Relaxed structures from a DFT study of interstitial H near the interface of Al2O3 on In-terminated InP(001)

They can include metastable forms and reference structures, such as a clean host or a free molecule. Learned potentials proposed many of the starting structures, and made any amorphous part.

A periodic cell (Al58H3In56O98P48, charge +1), relaxed in r2SCAN:
263
Lattice="11.8136 0 0 0 11.8136 0 0.3338 0.4991 31.6408" pbc="T T T"
In 0.512 0.148 0.043
In 8.976 3.038 0.107
In 11.506 6.284 0.141
O 7.872 10.86 0.095
In 2.748 3.298 0.178
In 6.043 0.049 0.4
In 8.908 9.232 0.861
In 2.936 9.086 0.984
P 4.495 4.766 1.502
P 7.396 1.784 1.677
P 10.274 4.639 1.669
P 7.299 7.498 1.741
P 1.542 1.722 1.809
P 1.346 7.413 1.828
P 10.63 10.796 1.811
P 4.541 10.649 2.028
In 5.858 3.284 3.083
In 8.954 0.31 3.157
In 11.811 3.204 3.15
In 3.065 6.08 3.181
In 8.84 6.1 3.203
In 5.97 8.999 3.343
In 0.037 9.141 3.259
In 2.965 0.339 3.369
P 4.535 1.791 4.726
P 10.361 1.777 4.724
P 1.548 4.62 4.661
P 7.331 4.665 4.674
P 10.346 7.617 4.659
P 7.498 10.584 4.662
P 4.409 7.594 4.761
P 1.536 10.571 4.778
In 5.997 0.235 6.144
In 8.781 3.17 6.115
In 0.126 6.212 6.058
In 11.808 0.239 6.173
In 3.025 3.219 6.199
In 5.932 6.145 6.203
In 2.997 9.109 6.247
In 8.918 9.101 6.173
P 10.181 4.892 7.43
P 1.568 1.667 7.649
P 7.433 1.699 7.694
P 4.489 4.661 7.699
P 1.517 7.609 7.689
P 7.407 7.657 7.658
P 4.523 10.582 7.662
P 10.389 10.555 7.674
H 10.963 3.998 8.212
In 8.917 0.204 9.142
In 3.028 6.148 9.14
In 3.054 0.196 9.162
In 5.961 3.183 9.17
In 8.855 6.23 9.187
In 5.957 9.111 9.17
In 11.859 9.091 9.163
In 0.41 2.836 9.529
P 4.481 1.719 10.647
P 7.449 4.675 10.629
P 4.498 7.598 10.639
P 1.514 10.577 10.633
P 7.449 10.568 10.648
P 10.37 1.644 10.706
P 1.563 4.722 10.692
P 10.405 7.612 10.66
In 5.995 0.264 12.116
In 8.935 3.239 12.13
In 5.995 6.151 12.149
In 2.974 9.057 12.072
In 8.911 9.079 12.132
In 3.045 3.209 12.156
In 11.841 6.144 12.199
In 11.871 11.981 12.223
P 4.473 10.539 13.471
P 1.506 1.778 13.595
P 7.469 1.767 13.575
P 4.514 4.67 13.615
P 1.523 7.639 13.634
P 7.501 7.583 13.648
P 10.403 4.64 13.666
P 10.342 10.527 13.655
In 3.046 0.242 14.914
In 5.997 9.173 14.977
In 8.918 0.303 15.093
In 5.961 3.174 15.104
In 3.006 6.124 15.071
In 11.85 3.179 15.211
In 8.951 6.082 15.2
In 11.776 9.014 15.158
P 4.617 7.591 16.446
P 1.423 10.74 16.368
P 4.64 1.466 16.454
P 7.282 10.768 16.474
P 1.57 4.699 16.602
P 10.411 1.638 16.681
P 7.438 4.574 16.659
P 10.493 7.443 16.763
In 2.982 9.124 17.462
In 8.822 9.124 17.56
In 3.039 2.923 17.663
In 6.321 6.434 17.975
In 0.338 0.402 18.205
In 8.847 2.983 18.198
O 1.478 7.963 18.345
In 6.031 0.344 18.477
In 0.494 6.16 18.486
O 7.286 8.118 18.601
O 1.489 2.024 18.778
O 7.763 1.399 19.147
O 4.424 3.312 19.15
H 9.614 4.075 19.295
O 2.637 10.163 19.303
O 8.587 10.255 19.362
O 4.28 0.679 19.747
O 3.32 5.978 19.66
Al 1.275 9.003 19.739
O 5.596 10.249 19.798
O 0.664 4.584 19.914
Al 7.106 9.301 19.925
Al 4.551 4.818 19.995
O 6.026 5.824 19.965
O 11.373 9.333 19.967
O 11.517 11.777 20.121
Al 1.079 2.904 20.24
Al 10.064 10.663 20.332
Al 3.938 10.845 20.323
O 11.698 6.938 20.619
Al 4.338 2.224 20.745
Al 7.917 1.411 20.962
O 11.359 2.462 20.993
O 6.205 2.167 21.119
Al 3.031 6.796 21.14
O 2.224 8.322 21.083
O 2.555 2.919 21.221
O 9.483 0.447 21.337
Al 0.392 5.485 21.402
O 7.108 8.235 21.383
Al 6.149 6.714 21.54
Al 10.918 8.331 21.487
O 4.704 4.007 21.581
O 9.524 9.543 21.604
O 8.481 3.056 21.691
Al 11.324 0.804 21.819
O 3.142 10.633 21.982
Al 10.207 3.252 22.127
Al 6.642 3.668 22.121
O 2.058 5.636 22.133
O 4.485 6.895 22.131
O 7.25 11.94 22.133
O 4.224 1.155 22.336
O 10.866 4.88 22.398
O 1.198 0.895 22.546
O 6.863 5.433 22.548
Al 3.013 4.061 22.588
O 9.813 7.378 22.619
Al 2.115 9.242 22.616
Al 8.423 8.565 22.678
O 0.294 9.056 22.66
Al 5.898 1.055 22.81
Al 8.895 11.513 23.014
Al 2.807 12.112 22.998
O 10.79 11.462 23.221
O 10.921 2.277 23.43
O 6.431 2.668 23.569
Al 10.181 6.016 23.645
O 1.554 3.712 23.756
O 2.833 8.089 23.779
O 4.094 4.728 23.87
O 8.491 9.977 23.859
Al 0.988 2.025 23.955
Al 3.764 6.546 23.973
O 7.559 7.699 24.017
Al 11.722 10.214 23.971
O 8.748 1.115 24.152
Al 7.153 6.014 24.247
O 1.741 10.326 24.225
O 8.865 5.187 24.441
O 2.737 1.213 24.541
O 6.077 0.426 24.581
O 11.662 6.352 24.584
Al 7.246 1.738 24.805
O 5.268 6.837 24.846
Al 1.122 5.092 24.863
Al 10.223 1.627 25.089
Al 2.354 8.966 25.245
Al 8.125 8.949 25.288
O 12.01 1.421 25.409
Al 4.981 4.518 25.378
O 6.717 4.75 25.415
O 2.558 5.943 25.381
O 10.947 9.554 25.404
O 6.317 9.561 25.576
O 9.396 7.584 25.749
Al 8.449 4.125 25.89
Al 11.316 7.757 25.864
O 10.145 3.31 25.966
Al 5.367 8.158 26.039
Al 6.034 11.233 26.048
Al 3.645 1.372 26.056
O 4.565 2.936 26.126
O 7.753 2.497 26.254
O 0.993 4.267 26.446
O 1.199 8.307 26.377
O 3.688 8.738 26.355
O 9.681 0.461 26.482
O 4.519 11.791 26.742
O 8.546 9.718 26.896
Al 10.223 10.514 26.875
Al 0.712 0.963 26.988
O 4.459 5.303 26.997
Al 2.58 5.072 27.133
Al 11.361 3.579 27.229
O 11.054 6.523 27.185
Al 9.289 6.636 27.229
O 6.527 7.448 27.233
O 12.026 11.161 27.225
O 2.351 1.426 27.304
O 8.607 5.04 27.432
O 6.893 12.078 27.397
Al 8.378 1.283 27.585
Al 2.561 8.07 27.738
Al 4.779 3.628 27.886
O 11.506 1.987 28.041
O 1.894 6.409 28.102
Al 5.521 6.314 28.247
Al 7.63 8.85 28.251
O 3.037 3.78 28.37
O 10.778 9.418 28.412
Al 12.053 6.123 28.541
O 4.123 7.531 28.531
Al 5.347 12.147 28.518
O 4.856 2.057 28.618
O 6.124 4.615 28.638
O 6.064 9.683 28.621
O 8.814 7.466 28.655
O 8.541 2.67 28.768
O 11.629 4.423 28.811
O 1.972 9.509 28.847
Al 0.382 10.352 28.756
Al 3.038 1.906 28.928
Al 7.854 4.249 28.895
O 9.185 12.112 29.024
O 3.652 11.936 29.333
Al 10.633 1.209 29.405
Al 5.144 8.547 29.555
Al 9.991 8.388 29.668
O 11.454 7.107 29.792
O 8.451 9.533 29.773
O 6.1 7.09 29.91
O 11.778 11.704 29.882
Al 2.992 10.491 29.961
Al 8.012 11.203 29.978
O 6.414 12.021 30.002
O 1.727 2.156 30.149
Al 0.543 3.49 30.155
O 8.107 4.839 30.6
O 10.898 2.469 30.718
O 4.147 9.364 30.705
H 4.302 2.969 30.879
O 1.259 4.738 31.179
O 10.36 8.425 31.425
O 2.094 10.831 31.429
In 6.787 6.217 31.619

A periodic cell (Al58H3In56O98P48, charge +1), relaxed in r2SCAN:
263
Lattice="11.8136 0 0 0 11.8136 0 0.3338 0.4991 31.6408" pbc="T T T"
In 0.509 0.147 0.041
In 8.996 3.045 0.093
In 11.508 6.28 0.137
O 7.872 10.852 0.096
In 2.765 3.305 0.169
In 6.045 0.048 0.396
In 8.917 9.232 0.864
In 2.944 9.105 0.982
P 4.52 4.768 1.512
P 7.431 1.773 1.654
P 10.283 4.641 1.675
P 1.553 1.726 1.794
P 1.35 7.429 1.806
P 7.317 7.494 1.754
P 10.642 10.782 1.83
P 4.552 10.654 2.039
In 11.815 3.18 3.139
In 5.95 3.3 3.059
In 3.075 6.123 3.147
In 8.962 0.305 3.167
In 8.856 6.1 3.227
In 5.982 8.998 3.35
In 0.039 9.114 3.282
In 2.949 0.337 3.357
P 1.519 4.673 4.631
P 4.608 1.755 4.664
P 10.359 1.783 4.726
P 7.383 4.653 4.722
P 10.367 7.583 4.701
P 7.507 10.577 4.673
P 4.422 7.592 4.77
P 1.548 10.561 4.777
In 3.37 3.55 5.867
In 11.754 0.178 6.137
In 6.032 0.227 6.186
In 8.883 3.216 6.214
In 0.072 6.154 6.182
In 5.991 6.18 6.218
In 8.922 9.082 6.186
In 3.007 9.108 6.261
H 2.109 2.327 7.064
P 7.454 1.707 7.697
P 4.521 4.715 7.742
P 10.391 4.686 7.667
P 1.513 7.626 7.693
P 7.442 7.648 7.693
P 10.357 10.546 7.695
P 4.515 10.596 7.677
P 1.301 1.496 7.892
In 3.05 0.163 9.247
In 8.907 0.22 9.188
In 5.981 3.164 9.184
In 11.77 3.233 9.247
In 2.97 6.164 9.182
In 8.92 6.161 9.162
In 5.955 9.103 9.183
In 11.841 9.087 9.179
P 7.441 4.684 10.63
P 4.488 7.596 10.644
P 4.476 1.728 10.654
P 10.362 1.689 10.69
P 1.502 4.69 10.65
P 10.388 7.608 10.666
P 1.492 10.551 10.67
P 7.432 10.564 10.66
In 5.984 0.264 12.13
In 2.978 3.211 12.115
In 8.907 3.219 12.131
In 2.962 9.038 12.098
In 8.902 9.077 12.138
In 11.85 0.22 12.191
In 5.981 6.144 12.153
In 11.85 6.142 12.183
P 4.459 10.538 13.477
P 1.493 1.781 13.599
P 7.445 1.767 13.592
P 10.389 4.642 13.65
P 4.476 4.657 13.588
P 1.508 7.629 13.649
P 7.487 7.581 13.649
P 10.338 10.547 13.635
In 3.028 0.245 14.914
In 5.986 9.171 14.978
In 8.909 0.299 15.09
In 5.927 3.179 15.095
In 2.998 6.113 15.071
In 11.757 9.026 15.145
In 11.831 3.188 15.201
In 8.943 6.076 15.192
P 4.606 7.586 16.444
P 1.409 10.739 16.369
P 4.625 1.465 16.454
P 7.273 10.765 16.474
P 7.419 4.572 16.648
P 1.557 4.696 16.603
P 10.399 1.641 16.677
P 10.483 7.445 16.754
In 2.969 9.12 17.455
In 8.813 9.121 17.557
In 3.029 2.923 17.662
In 6.314 6.434 17.971
In 0.326 0.408 18.198
In 8.831 2.986 18.187
O 1.473 7.958 18.347
In 6.025 0.343 18.471
In 0.476 6.161 18.477
O 7.279 8.115 18.603
O 1.484 2.021 18.781
O 7.757 1.397 19.145
O 4.42 3.309 19.149
H 9.596 4.078 19.287
O 2.636 10.158 19.3
O 8.584 10.251 19.363
O 4.278 0.677 19.748
O 3.326 5.978 19.659
Al 1.273 9.001 19.738
O 5.593 10.246 19.8
O 0.662 4.586 19.912
Al 7.103 9.3 19.924
Al 4.553 4.816 19.992
O 6.029 5.82 19.965
O 11.372 9.333 19.97
O 11.513 11.777 20.117
Al 1.077 2.906 20.239
Al 10.062 10.661 20.329
Al 3.935 10.842 20.32
O 11.694 6.939 20.62
Al 4.336 2.223 20.742
Al 7.916 1.411 20.959
O 11.358 2.462 20.995
O 6.204 2.166 21.119
Al 3.032 6.796 21.137
O 2.223 8.321 21.084
O 2.553 2.92 21.221
O 9.482 0.448 21.336
Al 0.393 5.486 21.398
O 7.108 8.234 21.384
Al 6.15 6.712 21.536
Al 10.917 8.332 21.488
O 4.705 4.008 21.58
O 9.524 9.546 21.608
O 8.48 3.056 21.691
Al 11.324 0.801 21.81
O 3.14 10.634 21.981
Al 10.207 3.252 22.126
Al 6.642 3.669 22.118
O 2.059 5.638 22.131
O 4.486 6.896 22.131
O 7.25 11.942 22.134
O 4.223 1.158 22.337
O 10.868 4.881 22.397
O 1.196 0.895 22.544
O 6.864 5.434 22.548
Al 3.015 4.061 22.585
O 9.812 7.38 22.622
Al 2.114 9.242 22.615
Al 8.422 8.566 22.678
O 0.294 9.056 22.662
Al 5.898 1.059 22.806
Al 8.896 11.514 23.012
Al 2.806 12.114 22.994
O 10.791 11.466 23.222
O 10.92 2.284 23.434
O 6.432 2.672 23.569
Al 10.185 6.016 23.642
O 1.556 3.713 23.756
O 2.834 8.09 23.78
O 4.094 4.73 23.868
O 8.491 9.979 23.861
Al 0.985 2.028 23.951
Al 3.766 6.548 23.967
O 7.559 7.7 24.02
Al 11.723 10.217 23.97
O 8.748 1.115 24.154
Al 7.159 6.014 24.245
O 1.741 10.327 24.227
O 8.869 5.188 24.441
O 2.737 1.214 24.539
O 6.077 0.43 24.58
O 11.664 6.353 24.584
Al 7.247 1.741 24.803
O 5.267 6.835 24.848
Al 1.125 5.093 24.861
Al 10.225 1.628 25.087
Al 2.356 8.967 25.244
Al 8.127 8.951 25.288
O 12.012 1.423 25.407
Al 4.983 4.527 25.376
O 6.72 4.753 25.416
O 2.561 5.943 25.382
O 10.949 9.556 25.404
O 6.318 9.563 25.578
O 9.398 7.586 25.749
Al 8.451 4.126 25.889
Al 11.319 7.758 25.862
Al 3.649 1.376 26.049
O 10.146 3.31 25.969
Al 5.369 8.159 26.037
Al 6.037 11.236 26.045
O 4.566 2.943 26.125
O 7.753 2.498 26.255
O 0.995 4.269 26.446
O 1.201 8.308 26.379
O 3.691 8.739 26.356
O 9.685 0.463 26.485
O 4.524 11.796 26.741
O 8.549 9.72 26.896
Al 10.226 10.515 26.873
Al 0.718 0.964 26.984
O 4.463 5.307 27
Al 2.583 5.073 27.131
Al 11.365 3.579 27.227
O 11.057 6.523 27.184
Al 9.293 6.637 27.227
O 6.528 7.452 27.236
O 12.03 11.163 27.225
O 2.356 1.428 27.3
O 8.61 5.042 27.431
O 6.897 12.079 27.397
Al 8.382 1.285 27.584
Al 2.565 8.071 27.737
Al 4.784 3.631 27.884
O 11.515 1.988 28.042
O 1.899 6.41 28.102
Al 5.523 6.317 28.249
Al 7.633 8.851 28.249
O 3.041 3.781 28.37
O 10.782 9.419 28.411
Al 12.057 6.123 28.537
O 4.126 7.534 28.536
Al 5.353 12.15 28.514
O 4.862 2.061 28.618
O 6.129 4.618 28.64
O 6.071 9.687 28.626
O 8.816 7.466 28.655
O 8.551 2.673 28.769
O 11.635 4.423 28.811
O 1.975 9.511 28.848
Al 0.385 10.352 28.755
Al 3.045 1.906 28.923
Al 7.859 4.252 28.893
O 9.187 12.114 29.027
O 3.659 11.938 29.328
Al 10.637 1.21 29.401
Al 5.149 8.55 29.556
Al 9.994 8.389 29.666
O 11.457 7.106 29.789
O 8.457 9.532 29.774
O 6.103 7.093 29.914
O 11.779 11.703 29.883
Al 2.997 10.494 29.956
Al 8.015 11.201 29.977
O 6.418 12.024 30.001
Al 0.558 3.489 30.148
O 1.741 2.155 30.15
O 8.119 4.845 30.597
O 10.914 2.467 30.717
O 4.154 9.372 30.705
H 4.326 2.978 30.881
O 1.272 4.736 31.178
O 10.364 8.422 31.425
O 2.102 10.842 31.424
In 6.804 6.227 31.618

A periodic cell (Al58H3In56O98P48, net moment 1 μB), relaxed in r2SCAN:
263
Lattice="11.8136 0 0 0 11.8136 0 0.3338 0.4991 31.6408" pbc="T T T"
In 0.518 0.151 0.05
In 8.982 3.049 0.122
In 11.504 6.297 0.148
O 7.879 10.857 0.091
In 2.751 3.309 0.19
In 6.053 0.05 0.402
In 8.921 9.242 0.881
In 2.945 9.089 0.987
P 4.485 4.785 1.485
P 7.397 1.791 1.674
P 10.279 4.65 1.676
P 7.301 7.509 1.736
P 1.546 1.73 1.813
P 1.348 7.422 1.822
P 10.632 10.829 1.8
P 4.545 10.656 2.026
In 5.838 3.289 3.066
In 8.96 0.331 3.175
In 11.815 3.21 3.168
In 3.056 6.082 3.191
In 8.835 6.111 3.213
In 0.046 9.174 3.241
In 2.97 0.344 3.381
In 5.973 9.007 3.351
P 7.302 4.668 4.644
P 10.347 7.663 4.618
P 4.541 1.8 4.725
P 10.367 1.787 4.741
P 1.546 4.627 4.675
P 7.502 10.595 4.659
P 4.407 7.597 4.757
P 1.542 10.572 4.777
In 0.097 6.244 6.036
In 8.764 3.199 6.103
In 6.002 0.241 6.156
In 11.84 0.255 6.198
In 3.012 3.197 6.22
In 5.928 6.142 6.206
In 8.924 9.11 6.176
In 3 9.109 6.259
P 10.071 5.015 7.315
P 7.388 7.679 7.643
P 1.593 1.649 7.677
P 7.453 1.701 7.694
P 4.486 4.658 7.7
P 1.519 7.596 7.686
P 4.528 10.584 7.663
P 10.397 10.562 7.676
H 10.906 4.107 8.147
In 3.053 0.197 9.165
In 8.94 0.216 9.171
In 5.968 3.178 9.166
In 3.011 6.122 9.166
In 8.838 6.251 9.158
In 5.95 9.114 9.166
In 11.865 9.085 9.16
In 0.236 2.985 9.356
P 4.502 1.702 10.648
P 7.474 4.664 10.619
P 4.512 7.581 10.636
P 7.461 10.55 10.646
P 1.531 10.556 10.636
P 10.417 1.611 10.728
P 1.583 4.671 10.705
P 10.415 7.592 10.651
In 6.014 0.248 12.113
In 3.055 3.189 12.145
In 8.963 3.199 12.104
In 6.008 6.124 12.14
In 2.986 9.033 12.069
In 8.93 9.062 12.127
In 11.876 6.114 12.172
In 11.882 11.958 12.219
P 4.487 10.521 13.469
P 1.526 1.752 13.596
P 7.487 1.753 13.576
P 4.536 4.642 13.619
P 1.533 7.618 13.636
P 7.513 7.563 13.642
P 10.417 4.623 13.65
P 10.36 10.493 13.669
In 3.057 12.033 14.912
In 6.009 9.151 14.967
In 8.934 0.278 15.079
In 5.981 3.154 15.1
In 3.022 6.097 15.054
In 11.866 3.161 15.187
In 8.964 6.055 15.183
In 11.784 8.98 15.159
P 4.627 7.569 16.442
P 1.431 10.715 16.37
P 4.651 1.451 16.455
P 7.291 10.751 16.469
P 1.578 4.684 16.594
P 10.424 1.622 16.671
P 7.454 4.555 16.662
P 10.495 7.415 16.769
In 2.988 9.098 17.456
In 8.829 9.107 17.549
In 3.048 2.913 17.651
In 6.334 6.418 17.965
In 0.349 0.393 18.191
In 8.865 2.968 18.185
O 1.491 7.934 18.352
In 6.039 0.333 18.46
In 0.469 6.144 18.461
O 7.297 8.1 18.602
O 1.503 2.01 18.78
O 7.771 1.388 19.144
O 4.43 3.297 19.15
H 9.638 4.045 19.297
O 2.649 10.141 19.304
O 8.598 10.238 19.36
O 3.343 5.968 19.66
Al 1.285 8.983 19.735
O 4.293 0.664 19.753
O 5.604 10.23 19.801
O 0.676 4.579 19.91
Al 7.116 9.287 19.917
Al 4.568 4.805 19.99
O 6.045 5.808 19.965
O 11.386 9.324 19.97
O 11.525 11.768 20.114
Al 1.091 2.898 20.233
Al 10.075 10.65 20.324
Al 3.948 10.829 20.318
O 11.704 6.932 20.627
Al 4.346 2.212 20.739
Al 7.927 1.403 20.954
O 11.374 2.453 20.995
O 6.215 2.158 21.119
Al 3.044 6.786 21.135
O 2.233 8.31 21.087
O 2.563 2.911 21.222
O 9.493 0.441 21.332
Al 0.404 5.478 21.395
O 7.12 8.225 21.381
Al 6.161 6.704 21.533
Al 10.929 8.324 21.489
O 4.716 3.999 21.58
O 9.537 9.539 21.607
O 8.491 3.048 21.69
Al 11.337 0.79 21.803
O 3.152 10.626 21.982
Al 10.218 3.243 22.122
Al 6.651 3.661 22.116
O 2.071 5.629 22.131
O 4.497 6.891 22.13
O 7.261 11.934 22.131
O 4.233 1.153 22.339
O 10.877 4.873 22.394
O 1.206 0.886 22.544
O 6.873 5.426 22.548
Al 3.025 4.053 22.584
O 9.82 7.373 22.622
Al 2.124 9.236 22.613
Al 8.431 8.559 22.675
O 0.304 9.049 22.664
Al 5.909 1.051 22.803
Al 8.907 11.506 23.007
Al 2.816 12.108 22.995
O 10.802 11.458 23.217
O 10.93 2.28 23.435
O 6.443 2.663 23.566
Al 10.191 6.007 23.64
O 1.565 3.706 23.755
O 2.842 8.085 23.779
O 4.102 4.724 23.867
O 8.498 9.973 23.856
Al 0.992 2.02 23.951
Al 3.772 6.542 23.967
O 7.565 7.695 24.015
Al 11.732 10.211 23.971
O 8.76 1.108 24.147
Al 7.163 6.009 24.245
O 1.749 10.322 24.226
O 8.873 5.183 24.439
O 2.743 1.209 24.54
O 6.088 0.42 24.576
O 11.669 6.345 24.584
Al 7.258 1.73 24.798
O 5.273 6.832 24.846
Al 1.131 5.086 24.86
Al 10.232 1.625 25.087
Al 2.361 8.961 25.244
Al 8.13 8.946 25.284
O 12.018 1.416 25.407
Al 4.988 4.522 25.378
O 6.724 4.748 25.415
O 2.565 5.938 25.378
O 10.953 9.551 25.402
O 6.32 9.557 25.57
O 9.402 7.581 25.748
Al 8.456 4.122 25.89
Al 11.322 7.752 25.863
O 10.152 3.308 25.966
Al 5.371 8.155 26.037
Al 6.04 11.23 26.045
Al 3.651 1.372 26.055
O 4.57 2.938 26.123
O 7.762 2.492 26.246
O 1 4.263 26.443
O 1.204 8.303 26.375
O 3.694 8.735 26.355
O 9.687 0.458 26.479
O 4.525 11.79 26.736
O 8.55 9.717 26.889
Al 10.228 10.511 26.872
Al 0.719 0.961 26.988
O 4.465 5.304 26.996
Al 2.584 5.07 27.133
Al 11.368 3.577 27.229
O 11.061 6.521 27.186
Al 9.296 6.635 27.229
O 6.532 7.446 27.229
O 12.035 11.157 27.221
O 2.357 1.427 27.302
O 8.612 5.04 27.431
O 6.899 12.076 27.392
Al 8.384 1.281 27.583
Al 2.565 8.068 27.739
Al 4.785 3.626 27.885
O 11.508 1.983 28.036
O 1.896 6.407 28.1
Al 5.527 6.315 28.248
Al 7.63 8.852 28.245
O 3.044 3.779 28.367
O 10.781 9.42 28.407
Al 12.055 6.122 28.547
O 4.126 7.527 28.531
Al 5.353 12.142 28.517
O 4.861 2.053 28.61
O 6.129 4.615 28.636
O 6.058 9.682 28.604
O 8.816 7.469 28.651
O 8.536 2.67 28.758
O 11.635 4.42 28.808
O 1.976 9.507 28.845
Al 0.386 10.352 28.756
Al 3.043 1.906 28.931
Al 7.858 4.251 28.898
O 9.192 12.116 29.023
O 3.656 11.934 29.328
Al 10.642 1.209 29.408
Al 5.147 8.548 29.55
Al 9.989 8.395 29.667
O 11.449 7.107 29.793
O 8.448 9.537 29.758
O 6.109 7.095 29.902
O 11.786 11.702 29.879
Al 2.995 10.491 29.962
Al 8.02 11.207 29.979
O 6.419 12.017 29.998
O 1.722 2.151 30.138
Al 0.545 3.49 30.158
O 8.114 4.844 30.597
O 10.898 2.474 30.714
O 4.153 9.365 30.7
H 4.28 2.952 30.877
O 1.263 4.741 31.172
O 10.364 8.445 31.419
O 2.099 10.833 31.427
In 6.792 6.227 31.621
